Simulation summary

amorphous InGaZnO4, In atom (bonded to 6 O; 4.00 Å from the defect) at interstitial H (charge -1; as H on metal; nearest metals Zn at 1.8 Å, In at 1.8 Å, In at 2.6 Å, In at 3.2 Å and Ga at 3.3 Å) | HSE06 on r2SCAN geometries (remark: such values missed their lab check, which had only other elements; a learned potential made the glass; usually not the lowest form at this charge; includes a lasting rearrangement of the glass) | quadrupole coupling C_Q of ¹¹⁵In -202 MHz
Nb-substituted ZnO (P63mc, Zn-site dopant fraction 6.25%, dopant concentration 2.6×10²¹ cm⁻³), periodic array of neutral dopants, at the undoped r2SCAN lattice, no spin-orbit coupling | HSE06 on r2SCAN geometries (remark: this method missed its lab check) | rise of the absorption edge (undoped host with as many electrons in rigid bands) 1.999 eV | optical effective mass (undoped host with as many electrons in rigid bands) 0.550 m_e | unscreened plasma energy (undoped host with as many electrons in rigid bands) 2.57 eV
gaseous TaBr2 | r2SCAN-D4//PBE0-D3(BJ) (remark: a ground state's spin is unsure) | energy of the broken-symmetry doublet relative to the quartet 17.9 kJ/mol
α-cristobalite SiO2(101) with 4.9 F per nm², surface Si atom (bonded to F and 3 O, and to N of the adsorbate; 1.2 Å below the adsorbate-free surface's top heavy atom) beside intact adsorbed HNMe2, coverage 0.61 per nm² | PBEsol ΔSCF on r2SCAN+rVV10 geometries (remark: its lab check passed, but had no case like this) | core-level Si 2p3/2 binding energy (from the vacuum level of the adsorbate-free surface, calibrated to one measured line) 109.38 eV | core-level Si 2p3/2 binding-energy shift (relative to the substrate's own line) -0.13 eV
gas-phase reaction GaCl2(NMe2) → GaHCl2 + MeN=CH2 | transition-state theory on ωB97M-V//PBE0-D3(BJ) (remark: not checked against measurements) | log10 of the high-pressure rate constant in s⁻¹ (200 °C) -7.3 | log10 of the high-pressure rate constant in s⁻¹ (300 °C) -3.7 | log10 of the high-pressure rate constant in s⁻¹ (400 °C) -1.1
post-perovskite NaIrO3, r2SCAN structure, axes a < c < b | r2SCAN with spin–orbit coupling + Boltzmann transport with a constant mean free path (remark: not checked against measurements) | transverse orbital magnetoresistance Δρ/ρ (averaged over three axes, with field times mean free path at 100 T nm) 0.54 % | transverse orbital magnetoresistance Δρ/ρ (averaged over three axes, with field times mean free path at 1000 T nm) 25 % | longitudinal orbital magnetoresistance Δρ/ρ (averaged over three axes, with field times mean free path at 100 T nm) 0.34 % | longitudinal orbital magnetoresistance Δρ/ρ (averaged over three axes, with field times mean free path at 1000 T nm) 10 %
an O vacancy near the interface of amorphous Al2O3 on amorphous InGaZn4O7, 1.0 Å into the amorphous InGaZn4O7 from interface 1, at a site bonded to 1 Al + 2 Ga + 1 Zn | HSE06 (remark: one site in one model) | net spin moment (charge state +2) 0.00 μB | shortest distance across the vacancy, Ga-Ga (charge state +2) 4.86 Å
tetragonal P42/nmc ZrO2 with Pb substituting 3.12% of the cation sites and charge-compensating vacancies on 1.56% of the O sites, stress-free, one quasi-random Zr31PbO63 cell | r2SCAN (remark: the same calculation in r2SCAN+rVV10 missed its lab check) | energy relative to the polar Pca21 phase 29.3 meV per formula unit
monoclinic HfO2 in P21/c, P substitutional on Hf (P_Hf), charge +1, atom: O with 1 P at 1.54 Å and 2 Hf at 2.59 to 2.71 Å, 1.5 Å from the defect | PBEsol ΔSCF on r2SCAN geometries (remark: such values missed their lab check) | core-level O 1s binding-energy shift (relative to the same site in the perfect crystal) 1.17 eV | core-level O 1s binding-energy shift (relative to the mean over O's sites in the perfect crystal) 1.41 eV
free pair of neutral sodium and cadmium atoms, lowest electronic state found, the interaction energy over the bare nuclei's repulsion | scalar-relativistic r2SCAN (remark: not checked against measurements) | screening function (0.5 Å apart) 0.0680 | screening function (0.6 Å apart) 0.0463 | screening function (0.7 Å apart) 0.0326 | screening function (0.8 Å apart) 0.0236 | screening function (0.9 Å apart) 0.0174 | screening function (1 Å apart) 0.0126
H-capped silicon (100)-(2×1) surface, one H on each atom of the dimers, SiHCl3 adsorbed, 1.18 nm² cell, gas at 10 Pa | transition-state theory on r2SCAN+rVV10 (remark: not checked against measurements) | log10 of the equilibrium fractional coverage by the intact molecule, ignoring reactions (250 °C) -9.8
gaseous tris(isopropylcyclopentadienyl)lanthanum (La(iPrCp)3), C atom (bonded to H, 2 C and La; C-C 1.41 Å, C-La 2.83 Å; one of 6 alike), isolated molecule | r2SCAN on r2SCAN+rVV10 geometries | Bader charge of C (ground state) -0.17 e | Bader charge of C (with the core hole, counting its charge) -1.30 e | range of the initial-state C 1s shifts over the like atoms (highest less lowest) 0.08 eV
clean Cu(111) single-crystal surface, ordered monolayer of the alkyne C20H38 (R-C≡CH → RCC* + ½ H2, R = octadecyl), 5.21 molecules per nm², 2 per cell | rev-vdW-DF2 (remark: this kind of calculation missed its lab check; such tilts were far too large) | mean tilt of the tails from the surface normal 30 degrees
ZnO, Mg interstitial (Mg_i) | r2SCAN with HSE06 band edges (remark: a further charge may be stable; a lower state may be missing) | highest stable charge 2 e | lowest stable charge 0.00 e
amorphous indium zinc oxide with an atomic In:Zn ratio of 2:1, O atom (neighbours Zn at 1.97 Å (which has 4 O), In at 2.09 Å (3 O), In at 2.31 Å (6 O), In at 2.40 Å (5 O); 3.37 Å from the defect) at an O vacancy holding one H (charge 0; as H on metal; the missing O was bonded to 3 In; nearest metals In at 1.7 Å, Zn at 2.4 Å, In at 2.5 Å, Zn at 2.5 Å and Zn at 3.2 Å) | HSE06 on r2SCAN geometries (remark: not checked against measurements; a learned potential made the glass; the structure isn't a minimum in HSE06; it may ionize in a larger cell; this form is never the stable one in HSE06) | isotropic ¹⁷O hyperfine coupling -24.4 MHz | principal ¹⁷O hyperfine value (smallest in size) -11.5 MHz | principal ¹⁷O hyperfine value (middle in size) -11.7 MHz | principal ¹⁷O hyperfine value (largest in size) -50.0 MHz
180° domain wall on the (31-40) plane in wurtzite GaP, an IDB* with a kink every 3½ cells, whose step moves those kinks, at -3% biaxial strain across the polar axis | HSE06 on r2SCAN+rVV10 geometries (remark: not checked against measurements) | wall energy 320.5 mJ/m² | barrier for the whole wall to move one step 168.3 mJ/m²
SiF4 adsorbed on fluorinated monoclinic ZrO2(-111), with 18.0 F per nm², coverage 0.75 per nm², intact | r2SCAN+rVV10 (remark: the surface is metastable, as it has a lower form) | net Bader charge on the adsorbate 0.01 e | vacuum level shift on adsorption -0.21 eV
free-electron attachment to vapor-phase CoCl2(OH2) releasing one chlorine atom and leaving CoCl(OH2)⁻ as a loosely bound adduct of its fragments | PBE0-D3(BJ)//ωB97X-D3(BJ) (remark: not checked against measurements; a ground state's spin is unsure) | thermochemical threshold energy at 0 K 3.05 eV
Ge-Ge bond-breaking attack of OH⁻(aq) on the GeH(OH)2-GeH3 cluster model of germanium, 3 further explicit waters, etchant at 1 mol/L, associative path | r2SCAN-D4/SMD//B3LYP-D4 (remark: this method missed its lab check) | Gibbs energy of the reactant complex relative to the separated reactants (25 °C) 9.3 kJ/mol | Gibbs energy of the first transition state relative to the separated reactants (Ge-O forms, 25 °C) 31.5 kJ/mol | Gibbs energy of the first intermediate relative to the separated reactants (adduct, 25 °C) 23.6 kJ/mol | Gibbs energy of the second transition state relative to the separated reactants (Ge-Ge breaks, 25 °C) 61.9 kJ/mol | Gibbs energy of the second intermediate relative to the separated reactants (with the bond broken and a new group on the center, 25 °C) 45.1 kJ/mol | Gibbs energy of the third transition state relative to the separated reactants (H transfer, 25 °C) 57.7 kJ/mol
oxygen vacancy near the a-Al2O3/a-InGa3Zn2O8 interface, 1.9 Å into the amorphous Al2O3 from interface 2, at a site bonded to 2 Al | r2SCAN (remark: one site in one model; one charge is only metastable; not converged with the cell's size; the same calculation in HSE06 missed its lab check) | transition level above valence band of amorphous InGa3Zn2O8 (+1/0) 2.38 eV
bare W(110), ordered monolayer of the thiol C11H24S (R-SH → RS* + ½ H2, R = undecyl), 3.54 molecules per nm², 1 per cell | optB88-vdW on rev-vdW-DF2 geometries (remark: this kind of calculation missed its lab check; such changes were mostly too negative; noisy by about 0.05 eV) | change in work function on coating -1.73 eV
AbbA CaB-stacked parallel ZrS2-on-GaSe heterobilayer, sites lettered from the bottom, anions in capitals, strained to a common lattice | optB86b-vdW (remark: not checked against measurements) | electrostatic potential step (vacuum above minus below) -3.3 mV | interlayer shear mode of rigid layers 12.6 cm-1 | interlayer breathing mode of rigid layers 31.5 cm-1
C2H4(a) → 2 CH2(a) over Ru(0001) | rev-vdW-DF2 (remark: not checked against measurements) | reaction energy (each species adsorbed separately) -0.09 eV
splitting of surface-bound Ir(C2H4)(acac) into Ir(C2H4)* and acac* at Ir(211), acac: acetylacetonate | rev-vdW-DF2 | Ir-O distance in the transition state (breaking bond) 2.83 Å | magnitude of the transition state's imaginary frequency (rigid slab) 46 cm-1 | net Bader charge on the adsorbate in the transition state -0.32 e | zero-point correction to the forward barrier 0.02 eV
O/TiN(111) (1 ML in bulk-continuation N sites, 1/3 of the O present as OH), O atom (bonded to 3 Ti of the surface) of reacted O3 (split into O (on Ti) and O2 (on Ti)), coverage 1.08 per nm² | r2SCAN on r2SCAN+rVV10 geometries (remark: an idealized termination; other products may be lower) | Bader charge of O (ground state) -1.23 e | Bader charge of O (with the core hole, counting its charge) -0.79 e | adsorbate's gain of Bader electrons with the core hole (which overstates the charge transfer) 0.58
Pb-doped rutile TiO2 with 1 Pb replacing Ti and 1 O vacancy per 8 formula units, lowest arrangement found, stress-free, space group Cm, the ideal rutile cell's axes a ≤ b | PBEsol on r2SCAN+rVV10 geometries (remark: not checked against measurements; the rutile cell is partly reconstructed) | mean Born effective charge of Pb along a 3.91 e | mean Born effective charge of Pb along b 3.91 e | mean Born effective charge of Pb along c 3.03 e | mean Born effective charge of Ti along a 5.53 e | mean Born effective charge of Ti along b 5.53 e | mean Born effective charge of Ti along c 6.36 e
a-In-Ga-Zn-O (In:Ga:Zn = 5:1:6) containing an O_i defect, at a site where it rests at charge 0 as a peroxide ion, with O bonded to Zn at 2.04 Å, In at 2.22 Å, and O bonded to In at 2.36 Å, In at 2.44 Å, In at 2.47 Å, Fermi level at the conduction band minimum, against ½O2 | HISS (remark: a learned potential made the glass; not checked against measurements, and a related check on crystals missed; one site in one model) | formation energy (charge 0) 0.77 eV
Σ13 (31-40) twin boundary in WC-type TaN | r2SCAN (remark: a lower structure may exist) | shortest N-N distance 2.59 Å | shortest N-Ta distance 2.00 Å | shortest Ta-Ta distance 2.83 Å
process H2O + InCl2(AsH2)(H2O) → AsH3 + InCl2(OH)(H2O) in the aqueous phase, undissociated molecules at 1 mol/L in pure water, no explicit solvent | ωB97M-V/C-PCM//B3LYP-D4 (remark: checked against only a few measurements) | Gibbs energy of reaction at 25 °C 50.7 kJ/mol
HfF4 (bulk) in C2/c, etch reaction HfF4(s) + 3 CF3COOH(g) → HfF(CF3COO)3(g) + 3 HF(g) | RPBE//r2SCAN+rVV10 (remark: only r2SCAN+rVV10 has a lab check's verdict) | overall reaction energy per atom removed 1.72 eV
MoSi2 in I4/mmm, unsupported 1.17-nm-thick nanosheet with (001) faces, made, 9 atomic layers, both faces Si-terminated and cut 1.29 Å above the next Mo layer, with 9.7 H atoms/nm² adsorbed in an ordered layer on the top face, 300 K, current along [110] | RPBE on rescaled r2SCAN geometries (remark: not checked against measurements) | ballistic conductance per width (Fermi level shifted by -0.2 eV) 5.33 G₀/nm | ballistic conductance per width (Fermi level shifted by -0.1 eV) 5.21 G₀/nm | ballistic conductance per width (Fermi level shifted by +0.1 eV) 5.65 G₀/nm | ballistic conductance per width (Fermi level shifted by +0.2 eV) 5.50 G₀/nm
Pd5In3 in Pbam, r2SCAN structure, axes c < a < b | r2SCAN | mean Fermi velocity 5.67 ×10⁵ m/s